Calculated properties

RPBE gives W at the Σ3(111)[1-10] symmetric tilt CTB of fcc Ir (1.3 solute atoms per nm²) (remark: the same calculation in r2SCAN missed its lab check) an energy change on moving the solute from its most stable bulk Ir site to the most stable segregation site (negative if bound) of -0.07 eV.